Relaxed structures from a DFT study of these cases:
- W on Zn's site with added H near the interface of amorphous Al2O3 on amorphous InGaZn4O7
- W on Zn's site near the interface of amorphous Al2O3 on amorphous InGaZn4O7

They can include metastable forms and reference structures, such as a clean host or a free molecule. Learned potentials proposed many of the starting structures, and made any amorphous part.

A periodic cell (Al52Ga11HIn11O155WZn43, charge +5), relaxed in r2SCAN:
274
Lattice="11 0 0 0 11 0 0 0 25.5228" pbc="T T T"
O 2.148 0.274 0.041
Al 3.586 1.308 0.021
Zn 3.609 4.315 0.047
O 0.346 6.196 0.023
Zn 10.291 7.854 0
Zn 0.538 1.347 0.063
Zn 2.475 6.774 0.071
O 8.387 7.67 0.148
O 5.579 3.954 0.172
Zn 5.061 8.628 0.348
Al 10.623 4.601 0.355
Ga 6.62 0.493 0.48
In 7.386 5.726 0.573
O 6.936 9.714 0.587
O 3.163 8.732 0.715
Zn 8.618 2.307 1.372
O 2.991 5.555 1.422
O 5.967 7.164 1.417
O 3.965 1.863 1.685
O 10.435 1.56 1.768
O 6.85 1.361 2.104
O 7.754 3.976 2.072
In 7.682 8.417 2.082
O 10.773 4.427 2.166
In 5.711 3.173 2.261
Zn 4.463 6.438 2.357
Zn 1.332 5.579 2.462
Zn 2.453 8.885 2.492
Zn 10.68 10.819 2.494
O 8.634 6.633 2.746
O 1.071 7.492 2.889
O 9.521 9.36 2.863
O 1.683 10.633 2.941
Ga 3.075 0.928 2.991
Zn 0.316 2.697 3.18
O 4.912 4.832 3.342
Zn 10.242 7.552 3.419
In 8.951 4.756 3.642
O 3.844 7.85 3.601
O 6.946 9.562 3.667
Zn 6.335 0.575 3.792
O 4.389 10.91 3.843
O 2.153 2.309 3.875
Zn 5.262 8.917 4.33
O 1.92 5.263 4.437
O 5.388 2.437 4.461
Zn 2.283 7.157 4.526
Ga 8.71 10.058 4.512
O 10.307 0.238 4.667
In 3.468 3.781 4.662
O 10.199 3.309 4.774
Zn 5.787 5.764 4.838
Zn 1.067 10.586 4.838
O 10.041 6.277 5.121
O 7.726 0.479 5.231
O 7.6 4.992 5.322
O 6.475 7.44 5.513
O 1.523 8.706 5.508
Zn 4.354 0.629 5.626
O 9.142 8.651 5.635
In 0.402 4.757 5.828
Zn 9.485 1.639 5.856
Ga 8.259 6.848 5.866
O 4.669 4.693 6.083
O 2.432 0.138 6.182
In 6.415 3.247 6.213
O 4.452 9.484 6.2
O 1.868 3.519 6.751
In 10.711 7.985 6.808
Zn 1.57 1.611 7.041
W 2.758 9.234 6.962
Zn 7.092 0.32 7.09
O 5.327 1.38 7.053
O 3.124 7.508 7.141
O 8.048 2.151 7.203
Zn 5.915 8.26 7.19
O 0.536 6.176 7.489
O 10.752 1.421 7.623
O 8.776 7.091 7.729
Zn 4.706 5.248 7.93
O 1.081 9.381 7.906
O 6.771 9.736 8.133
O 6.264 4.095 8.192
Zn 2.118 6.557 8.539
O 5.667 6.851 8.481
Ga 2.065 3.698 8.629
H 4.568 9.86 8.578
O 3.607 10.04 8.636
Zn 4.359 1.465 8.675
Zn 9.928 2.825 8.7
Zn 7.365 5.693 8.842
Zn 0.238 10.943 8.849
O 2.573 1.959 8.984
Zn 7.167 2.601 8.958
Zn 10.228 5.734 9.048
O 3.202 5.027 9.143
O 8.813 4.427 9.28
In 8.207 8.72 9.316
O 0.458 4.015 9.439
O 9.617 10.211 9.647
O 5.805 1.456 9.983
O 8.698 2.082 10.148
O 2.46 7.552 10.07
O 10.49 7.162 10.295
O 7.565 7.086 10.393
Zn 5.55 7.242 10.386
O 1.272 10.963 10.504
Ga 8.696 0.393 10.814
In 2.816 9.484 10.791
Zn 5.623 10.563 10.859
Ga 8.492 3.706 11.203
Zn 3.465 5.199 11.246
Ga 1.058 7.223 11.225
O 4.795 8.817 11.195
O 7.413 10.139 11.178
In 2.246 1.68 11.334
O 6.665 3.992 11.296
Ga 5.457 2.613 11.406
O 3.75 3.263 11.424
Zn 0.442 4.382 11.442
O 3.878 0.211 11.588
Zn 10.829 9.986 11.642
Zn 8.982 6.959 11.758
O 9.64 4.988 11.854
O 4.987 6.154 11.949
O 0.548 2.613 12.099
O 1.715 5.722 12.127
O 1.242 8.786 12.161
O 9.677 0.354 12.34
O 9.475 8.631 12.672
Zn 6.494 5.316 12.82
O 8.398 2.639 12.883
Zn 4.794 7.82 13.021
O 5.616 1.668 13.115
Zn 7.918 9.682 13.098
Ga 10.118 1.989 13.213
Al 4.167 0.515 13.326
O 2.895 1.643 13.514
O 8.018 6.263 13.6
Zn 9.695 5.325 13.853
O 3.067 7.519 13.896
Zn 10.968 8.515 13.877
Zn 4.223 3.25 13.962
Al 2.063 6.053 14.109
O 6.378 8.407 14.057
Ga 7.091 2.421 14.166
Zn 1.456 2.717 14.248
O 2.652 4.37 14.24
O 0.279 6.611 14.312
O 4.221 10.041 14.304
O 10.437 3.698 14.435
O 6.151 4.057 14.357
O 0.161 1.234 14.465
O 7.194 10.737 14.559
O 1.24 9.633 14.847
Al 7.6 7.392 14.947
Al 2.866 8.936 14.94
Al 5.8 9.8 15.254
Al 0.333 10.973 15.595
O 7.797 1.913 15.777
O 9.109 7.814 15.773
O 4.195 2.841 15.889
O 9.674 10.386 15.939
Al 8.118 0.198 15.992
Al 6.042 4.899 16.009
O 4.377 5.447 16.04
O 1.938 6.001 16.052
O 6.741 6.5 16.15
Al 10.684 3.716 16.166
Al 2.978 4.241 16.169
Al 0.284 6.659 16.154
O 1.409 3.192 16.291
O 5.294 0.121 16.544
O 3.23 8.446 16.567
O 10.166 5.392 16.657
O 6.513 8.963 16.671
O 7.443 4.213 16.948
Al 9.731 8.935 16.973
O 0.842 0.485 17.114
Al 4.727 1.713 17.093
O 0.354 8.188 17.078
O 9.776 2.838 17.315
Al 3.471 6.351 17.387
Al 1.542 1.947 17.606
Al 7.893 2.525 17.554
Al 8.631 5.342 17.623
O 7.712 0.121 17.737
Al 6.4 7.479 17.764
Al 1.976 8.64 17.816
O 3.066 4.593 17.947
O 3.215 1.501 17.993
Al 6.089 10.262 17.973
O 6.047 2.431 18.103
O 5.004 6.527 18.375
O 7.768 6.598 18.522
O 2.404 7.143 18.588
O 9.43 9.436 18.655
O 2.237 10.002 18.861
O 1.018 2.905 18.982
O 5.907 8.816 19.023
O 8.675 1.937 19.185
Al 10.128 3.054 19.181
O 9.158 4.587 19.173
O 5.099 0.167 19.304
Al 8.913 0.165 19.256
Al 3.325 0.321 19.287
Al 2.453 4.131 19.512
Al 5.679 3.094 19.691
O 6.405 4.687 20.042
Al 5.134 5.921 20.03
O 3.89 3.07 20.141
O 1.085 5.277 20.055
O 0.686 8.396 20.137
Al 9.959 8.51 20.053
Al 8.108 5.636 20.169
O 10.645 0.26 20.256
Al 1.968 6.94 20.297
Al 1.157 10.133 20.398
O 9.258 7.018 20.473
Al 4.982 8.642 20.53
O 3.523 5.56 20.625
O 7.728 10.753 20.559
Al 6.092 0.333 20.846
O 2.413 0.421 20.803
O 3.255 8.326 20.947
O 10.471 3.032 21.023
O 5.901 2.062 21.128
O 5.792 7.151 21.147
Al 0.504 4.393 21.434
O 5.243 9.983 21.633
Al 10.715 1.411 21.692
O 9.524 9.184 21.674
Al 4.274 2.59 21.846
O 8.319 5.558 22.04
O 2.101 3.799 22.086
O 1.764 6.628 22.123
Al 8.967 7.301 22.192
Al 8.345 10.444 22.234
O 0.922 10.07 22.356
O 9.212 1.069 22.543
Al 3.236 5.332 22.48
Al 2.322 0.31 22.58
Al 2.905 8.08 22.699
O 3.936 1.136 22.798
O 4.652 4.056 22.822
O 7.556 7.975 22.948
O 6.793 0.305 22.999
O 1.035 1.595 23.001
O 10.742 4.868 22.993
Al 5.906 7.223 23.018
O 4.139 6.841 23.155
Al 8.924 4.575 23.327
Al 10.559 9.36 23.319
O 7.534 3.365 23.387
O 10.347 7.503 23.367
Al 5.023 10.56 23.362
Al 7.872 1.641 23.531
O 3.21 9.837 23.488
Al 0.766 6.356 23.641
Al 1.614 3.268 23.778
Al 6.018 4.209 23.927
O 8.9 9.913 23.925
O 2.268 5.133 24.137
O 6.463 5.882 24.133
O 5.699 8.862 24.077
O 1.852 7.873 24.18
Al 7.589 8.878 24.521
O 2.977 2.718 24.783
Al 2.059 9.54 24.984
O 5.015 0.385 25.089
O 0.36 3.207 25.104
O 9.026 4.766 25.124
O 0.231 9.545 25.088
O 7.99 1.47 25.267

A periodic cell (Al52Ga11HIn11O155WZn43, charge +5), relaxed in r2SCAN:
274
Lattice="11 0 0 0 11 0 0 0 25.5228" pbc="T T T"
O 2.154 0.283 0.04
Al 3.59 1.318 0.02
Zn 0.54 1.355 0.044
O 0.345 6.216 0.027
Zn 10.284 7.873 0.001
Zn 3.604 4.33 0.064
Zn 2.456 6.78 0.09
O 8.38 7.665 0.131
O 5.582 3.971 0.173
Zn 5.056 8.616 0.348
Al 10.634 4.618 0.365
Ga 6.623 0.492 0.471
In 7.38 5.719 0.571
O 6.928 9.713 0.582
O 3.159 8.734 0.73
Zn 8.632 2.304 1.366
O 2.984 5.566 1.442
O 5.963 7.155 1.419
O 3.979 1.868 1.683
O 10.45 1.568 1.756
O 6.852 1.361 2.099
O 7.767 3.967 2.071
In 7.694 8.408 2.062
O 10.799 4.442 2.174
In 5.721 3.169 2.254
Zn 4.466 6.429 2.38
Zn 1.339 5.617 2.523
Zn 2.479 8.868 2.526
Zn 10.727 10.822 2.476
O 8.646 6.638 2.752
O 9.519 9.394 2.783
O 1.708 10.631 2.94
Ga 3.089 0.927 2.99
O 1.077 7.519 2.979
Zn 0.348 2.692 3.158
O 4.937 4.815 3.35
Zn 10.225 7.596 3.46
In 8.989 4.747 3.628
O 3.865 7.834 3.639
O 6.965 9.537 3.658
Zn 6.363 0.51 3.751
O 4.4 10.909 3.845
O 2.177 2.318 3.871
Zn 5.323 8.85 4.358
O 5.373 2.417 4.511
O 1.96 5.287 4.467
Ga 8.747 10.048 4.468
Zn 2.306 7.198 4.633
O 10.349 0.2 4.657
In 3.482 3.791 4.679
O 10.23 3.265 4.757
Zn 1.105 10.529 4.847
Zn 5.811 5.755 4.852
O 10.067 6.173 5.101
O 7.765 0.469 5.196
O 7.617 4.953 5.307
O 9.24 8.544 5.438
O 6.515 7.417 5.548
Zn 4.453 0.766 5.563
O 1.582 8.758 5.611
Zn 9.518 1.619 5.813
In 0.439 4.697 5.824
Ga 8.301 6.801 5.839
O 4.7 4.689 6.096
O 2.478 0.141 6.195
In 6.457 3.238 6.226
O 4.638 9.524 6.199
In 10.799 7.937 6.684
O 1.94 3.502 6.753
W 3.023 9.381 7.02
Zn 7.173 0.272 7.074
O 5.4 1.322 7.096
Zn 1.606 1.607 7.071
O 8.104 2.145 7.201
O 3.19 7.608 7.184
Zn 6.049 8.257 7.275
O 0.597 6.133 7.448
O 10.773 1.426 7.603
O 8.886 7.067 7.668
Zn 4.73 5.199 7.944
O 0.912 9.297 7.993
O 7.09 9.657 8.076
O 6.277 4.04 8.21
Zn 2.224 6.518 8.449
O 5.69 6.801 8.482
Zn 9.851 2.821 8.632
Ga 2.092 3.689 8.643
O 3.467 10.111 8.611
Zn 4.314 1.189 8.663
H 1.161 8.745 8.809
Zn 0.195 0.017 8.883
Zn 7.091 2.477 8.937
Zn 7.338 5.629 8.896
O 2.597 1.95 8.996
Zn 10.234 5.74 8.951
O 3.219 5.042 9.184
O 8.829 4.432 9.279
In 8.447 8.599 9.307
O 0.455 4.008 9.394
O 2.02 7.835 9.786
O 9.656 10.224 9.767
O 5.768 1.385 9.986
O 8.655 2.064 10.132
O 10.312 7.204 10.233
O 7.544 7.073 10.389
Zn 5.572 7.236 10.379
O 1.246 10.998 10.533
Ga 8.627 0.389 10.849
In 2.772 9.51 10.819
Zn 5.585 10.471 10.808
Ga 0.902 7.268 11.149
Ga 8.479 3.705 11.169
O 4.696 8.75 11.167
O 7.362 10.136 11.233
In 2.24 1.693 11.344
O 6.645 3.975 11.274
Zn 3.455 5.161 11.302
Ga 5.452 2.573 11.386
O 3.753 3.248 11.446
Zn 0.419 4.388 11.38
O 3.874 0.194 11.596
Zn 10.796 10.036 11.673
O 9.626 4.992 11.844
Zn 8.897 6.946 11.805
O 4.976 6.144 11.949
O 1.679 5.792 11.997
O 0.541 2.642 12.106
O 1.186 8.776 12.152
O 9.617 0.373 12.381
O 9.443 8.62 12.693
Zn 6.475 5.283 12.814
O 8.383 2.674 12.878
Zn 4.786 7.801 13.028
O 5.609 1.67 13.116
Zn 7.902 9.699 13.112
Ga 10.1 2.012 13.218
Al 4.167 0.516 13.327
O 2.89 1.643 13.517
O 7.992 6.247 13.607
Zn 9.682 5.311 13.838
Zn 4.208 3.253 13.95
O 3.047 7.533 13.887
Zn 10.949 8.517 13.877
Al 2.044 6.08 14.116
O 6.355 8.402 14.066
Ga 7.081 2.426 14.161
Zn 1.445 2.727 14.234
O 2.633 4.398 14.192
O 0.263 6.606 14.299
O 4.209 10.045 14.31
O 0.162 1.236 14.447
O 10.417 3.694 14.44
O 6.134 4.057 14.363
O 7.173 10.738 14.574
O 1.225 9.634 14.841
Al 7.589 7.393 14.947
Al 2.854 8.946 14.94
Al 5.785 9.8 15.263
Al 0.323 10.982 15.585
O 7.791 1.921 15.772
O 9.105 7.813 15.772
O 4.171 2.852 15.88
O 9.663 10.393 15.936
Al 8.107 0.205 15.993
Al 6.03 4.906 16.009
O 4.363 5.46 16.027
O 1.92 6.008 16.042
Al 0.26 6.666 16.146
Al 10.672 3.721 16.168
Al 2.963 4.257 16.159
O 6.733 6.506 16.155
O 1.401 3.205 16.277
O 5.277 0.126 16.549
O 3.218 8.445 16.564
O 10.154 5.395 16.658
O 6.51 8.971 16.677
O 7.433 4.218 16.949
Al 9.722 8.942 16.97
O 0.838 0.495 17.102
Al 4.712 1.724 17.085
O 0.344 8.193 17.075
O 9.768 2.838 17.316
Al 3.464 6.363 17.384
Al 1.534 1.957 17.596
Al 7.883 2.528 17.552
Al 8.618 5.347 17.625
O 7.702 0.136 17.738
Al 6.394 7.487 17.768
Al 1.964 8.647 17.818
O 3.054 4.606 17.938
O 3.205 1.512 17.991
Al 6.079 10.274 17.977
O 6.033 2.441 18.096
O 4.997 6.53 18.371
O 7.76 6.606 18.525
O 2.398 7.15 18.588
O 9.421 9.446 18.652
O 2.23 10.013 18.858
O 1.01 2.917 18.971
O 5.894 8.824 19.023
O 8.663 1.948 19.189
Al 10.12 3.061 19.182
O 9.152 4.594 19.173
O 5.091 0.176 19.309
Al 8.905 0.175 19.258
Al 3.317 0.332 19.286
Al 2.444 4.14 19.504
Al 5.671 3.101 19.688
O 6.399 4.693 20.041
Al 5.128 5.927 20.028
O 3.881 3.08 20.137
O 1.081 5.284 20.057
O 0.681 8.406 20.132
Al 9.954 8.519 20.05
Al 8.104 5.643 20.172
O 10.639 0.27 20.253
Al 1.965 6.947 20.299
Al 1.151 10.142 20.397
O 9.254 7.027 20.471
Al 4.974 8.65 20.532
O 3.517 5.57 20.623
O 7.721 10.759 20.558
O 2.405 0.432 20.802
Al 6.085 0.343 20.852
O 3.248 8.336 20.948
O 10.473 3.038 21.023
O 5.892 2.072 21.126
O 5.787 7.158 21.142
Al 0.503 4.399 21.438
O 5.237 9.989 21.635
Al 10.714 1.417 21.694
O 9.522 9.194 21.671
Al 4.263 2.6 21.843
O 8.321 5.566 22.042
O 2.102 3.806 22.091
O 1.761 6.637 22.125
Al 8.966 7.311 22.191
Al 8.34 10.449 22.232
O 0.916 10.083 22.352
O 9.209 1.075 22.541
Al 3.235 5.342 22.482
Al 2.318 0.318 22.581
Al 2.903 8.088 22.703
O 3.93 1.146 22.797
O 4.649 4.065 22.819
O 7.551 7.988 22.936
O 6.789 0.314 22.994
O 1.031 1.603 23.01
O 10.742 4.879 22.995
Al 5.903 7.23 23.013
O 4.138 6.848 23.15
Al 8.925 4.586 23.334
Al 10.556 9.37 23.318
O 7.534 3.374 23.39
O 10.346 7.514 23.365
Al 5.018 10.566 23.363
Al 7.87 1.649 23.527
O 3.205 9.845 23.49
Al 0.765 6.369 23.644
Al 1.618 3.284 23.785
Al 6.015 4.218 23.923
O 8.895 9.918 23.924
O 2.267 5.144 24.142
O 6.465 5.89 24.125
O 5.692 8.864 24.076
O 1.855 7.88 24.185
Al 7.582 8.881 24.515
O 2.983 2.733 24.788
Al 2.061 9.547 24.993
O 5.017 0.394 25.083
O 0.366 3.223 25.108
O 9.034 4.773 25.13
O 0.232 9.558 25.084
O 7.99 1.474 25.263

A periodic cell (Al52Ga11HIn11O155WZn43, charge +5), relaxed in r2SCAN:
274
Lattice="11 0 0 0 11 0 0 0 25.5228" pbc="T T T"
O 2.146 0.272 0.023
Al 3.582 1.309 0.018
Zn 3.599 4.301 0.046
O 0.354 6.189 0.015
Zn 10.297 7.846 0
Zn 0.538 1.344 0.098
Zn 2.453 6.779 0.101
O 8.395 7.682 0.143
O 5.569 3.937 0.178
Al 10.639 4.595 0.364
Zn 5.059 8.62 0.355
Ga 6.612 0.495 0.478
In 7.415 5.735 0.6
O 6.937 9.718 0.585
O 3.16 8.732 0.714
Zn 8.606 2.304 1.378
O 3.002 5.543 1.42
O 5.971 7.163 1.415
O 3.939 1.887 1.675
O 10.423 1.558 1.785
O 6.833 1.364 2.098
O 7.748 3.966 2.083
In 7.674 8.423 2.084
O 10.792 4.435 2.172
In 5.697 3.18 2.274
Zn 4.465 6.443 2.364
Zn 1.363 5.575 2.491
Zn 2.469 8.909 2.502
Zn 10.662 10.832 2.56
O 8.64 6.604 2.662
O 1.091 7.496 2.857
O 9.516 9.341 2.898
O 1.673 10.651 2.941
Ga 3.056 0.954 2.991
Zn 0.313 2.713 3.18
Zn 10.256 7.518 3.336
O 4.916 4.852 3.366
O 3.849 7.857 3.591
In 8.93 4.767 3.651
O 6.934 9.538 3.678
Zn 6.325 0.55 3.771
O 4.378 10.93 3.807
O 2.145 2.341 3.879
Zn 5.253 8.905 4.383
O 5.37 2.453 4.454
O 1.934 5.303 4.456
Ga 8.691 10.041 4.538
Zn 2.288 7.217 4.558
O 10.314 0.214 4.694
In 3.467 3.802 4.68
O 10.193 3.327 4.776
Zn 5.769 5.789 4.877
Zn 1.083 10.529 4.854
O 10.027 6.334 5.083
O 7.713 0.485 5.206
O 7.596 5.022 5.327
O 1.529 8.713 5.534
Zn 4.367 0.642 5.591
O 6.434 7.454 5.588
O 9.057 8.689 5.744
In 0.388 4.78 5.803
Zn 9.492 1.632 5.864
Ga 8.233 6.883 5.901
O 4.665 4.696 6.119
O 2.427 0.182 6.188
In 6.409 3.243 6.207
O 4.446 9.536 6.169
In 10.787 8.043 6.677
O 1.877 3.562 6.76
O 5.326 1.385 7.032
Zn 1.555 1.655 7.022
Zn 7.083 0.306 7.069
W 2.821 9.398 7.135
O 8.045 2.148 7.173
O 3.167 7.642 7.264
Zn 5.79 8.319 7.258
O 0.505 6.197 7.444
O 10.756 1.47 7.625
O 8.779 7.022 7.75
O 1.007 9.403 7.882
Zn 4.753 5.236 7.97
O 6.778 9.749 8.146
O 6.317 4.098 8.189
Zn 2.12 6.492 8.389
O 5.693 6.848 8.52
Zn 4.327 1.259 8.642
Ga 2.103 3.711 8.635
O 3.472 10.196 8.646
Zn 9.951 2.846 8.725
Zn 7.411 5.689 8.785
Zn 7.179 2.554 8.922
Zn 0.192 10.95 8.851
O 2.609 1.993 9.019
Zn 10.242 5.78 9.017
O 3.213 5.077 9.178
In 8.264 8.695 9.178
O 8.859 4.443 9.304
O 0.498 4.053 9.444
O 9.527 10.269 9.511
O 5.826 1.433 9.921
O 2.433 7.606 9.969
O 8.703 2.082 10.157
H 3.341 7.39 10.242
O 10.585 7.162 10.315
O 7.655 7.119 10.376
Zn 5.71 7.248 10.427
O 1.175 0.08 10.545
Zn 5.629 10.466 10.608
In 2.771 9.688 10.698
Ga 8.713 0.356 10.784
O 4.684 8.77 11.078
Ga 8.493 3.728 11.175
O 7.381 10.162 11.201
In 2.243 1.757 11.308
O 6.661 3.992 11.291
Zn 3.517 5.128 11.313
Ga 1.069 7.287 11.327
Ga 5.505 2.557 11.361
Zn 0.434 4.449 11.413
O 3.943 0.271 11.495
O 3.81 3.251 11.475
Zn 9.032 6.995 11.746
O 9.636 5.017 11.87
O 5 6.179 11.943
Zn 10.951 10.079 11.999
O 0.576 2.703 12.145
O 1.765 5.765 12.122
O 1.404 8.877 12.102
O 9.671 0.406 12.334
O 9.484 8.671 12.683
Zn 6.503 5.303 12.819
O 8.395 2.687 12.884
Zn 4.73 7.865 12.977
O 5.633 1.676 13.105
Zn 7.839 9.678 13.056
Al 4.193 0.517 13.243
Ga 10.112 2.051 13.204
O 2.887 1.608 13.463
O 8.008 6.293 13.598
Zn 4.235 3.22 13.924
Zn 9.665 5.322 13.866
O 3.049 7.523 13.899
O 6.312 8.396 14.033
Al 2.082 6.054 14.125
Ga 7.097 2.419 14.158
Zn 1.475 2.707 14.224
O 2.673 4.368 14.233
Zn 10.569 8.426 14.235
O 4.184 10.05 14.224
O 0.152 1.254 14.438
O 6.165 4.055 14.364
O 0.299 6.572 14.387
O 10.404 3.706 14.455
O 7.157 10.695 14.567
O 1.085 9.608 14.749
Al 2.759 8.998 14.845
Al 7.539 7.416 14.927
Al 5.728 9.782 15.249
Al 0.308 10.989 15.562
O 9.088 7.924 15.667
O 7.782 1.888 15.775
O 4.17 2.776 15.848
Al 8.072 0.168 15.991
Al 6.089 4.88 16.011
O 9.661 10.412 15.968
O 4.419 5.379 16.09
O 2.028 5.973 16.088
Al 10.684 3.698 16.171
Al 3.005 4.187 16.157
O 6.775 6.484 16.157
Al 0.393 6.588 16.235
O 1.41 3.181 16.279
O 5.279 0.093 16.54
O 3.167 8.656 16.481
O 10.195 5.39 16.696
O 6.478 8.926 16.653
O 7.477 4.195 16.953
Al 9.732 8.944 16.986
O 0.888 0.459 17.067
Al 4.72 1.687 17.08
O 0.342 8.16 17.073
O 9.782 2.819 17.319
Al 7.896 2.501 17.547
Al 3.5 6.218 17.46
Al 1.552 1.926 17.595
O 7.693 0.08 17.741
Al 8.656 5.312 17.653
Al 6.407 7.454 17.772
Al 2.001 8.672 17.778
O 3.222 1.491 18.002
O 3.07 4.511 17.966
Al 6.069 10.232 17.969
O 6.043 2.42 18.082
O 5.028 6.481 18.398
O 7.792 6.586 18.521
O 2.437 7.156 18.545
O 9.428 9.413 18.663
O 2.227 9.998 18.875
O 1.018 2.868 18.981
O 5.907 8.786 19.02
O 8.666 1.913 19.175
Al 10.131 3.021 19.187
O 9.169 4.561 19.195
O 5.1 0.142 19.307
Al 8.903 0.142 19.261
Al 3.325 0.31 19.296
Al 2.457 4.08 19.548
Al 5.692 3.067 19.685
O 6.424 4.658 20.046
O 1.095 5.267 20.03
Al 5.156 5.89 20.061
O 0.695 8.377 20.132
Al 9.969 8.487 20.062
O 10.64 0.249 20.249
O 3.908 3.039 20.156
Al 8.12 5.613 20.191
Al 1.983 6.935 20.276
Al 1.155 10.123 20.404
O 9.271 6.994 20.483
Al 4.993 8.616 20.535
O 3.531 5.538 20.615
O 7.728 10.726 20.561
O 2.411 0.414 20.807
Al 6.095 0.308 20.854
O 3.266 8.301 20.936
O 10.477 3.022 21.019
O 5.928 2.041 21.122
O 5.812 7.13 21.154
Al 0.495 4.401 21.424
O 5.249 9.957 21.636
Al 10.72 1.401 21.692
O 9.529 9.17 21.671
Al 4.313 2.57 21.857
O 2.094 3.8 22.062
O 8.317 5.549 22.054
O 1.768 6.615 22.108
Al 8.97 7.292 22.202
Al 8.35 10.431 22.236
O 0.92 10.065 22.349
O 9.211 1.062 22.534
Al 3.237 5.317 22.478
Al 2.326 0.304 22.581
Al 2.912 8.062 22.695
O 3.953 1.115 22.788
O 4.666 4.047 22.82
O 6.795 0.291 22.997
O 1.04 1.591 22.987
O 10.74 4.86 22.989
Al 5.915 7.211 23.034
O 7.56 7.973 22.95
O 4.148 6.823 23.142
Al 8.924 4.568 23.344
Al 10.565 9.349 23.321
O 7.536 3.357 23.397
O 10.355 7.492 23.364
Al 5.024 10.543 23.366
Al 7.875 1.631 23.532
O 3.21 9.824 23.479
Al 0.777 6.345 23.638
Al 1.611 3.26 23.765
Al 6.021 4.205 23.949
O 8.908 9.909 23.921
O 2.264 5.118 24.124
O 5.699 8.85 24.082
O 6.476 5.876 24.151
O 1.864 7.856 24.175
Al 7.592 8.881 24.524
O 2.986 2.709 24.75
Al 2.063 9.531 24.98
O 5.008 0.377 25.088
O 0.37 3.197 25.107
O 9.038 4.758 25.136
O 0.239 9.529 25.078
O 7.993 1.46 25.267
